orthorhombic Cd₂FeHgTe₄ [Pmm2] / HISS / largest local magnetic moment (spin contribution) 3.687 Bohr magnetons
trigonal cesium hexafluoromanganate(IV) (Cs₂MnF₆) [P3̄m1], +1% biaxial strain in the (0001) plane / DFT-LDA / largest local magnetic moment (spin contribution) 2.634 Bohr magnetons / ΔE vs. the undeformed cell 0.504 meV atom⁻¹ / mean biaxial stress (tension positive) 0.664 GPa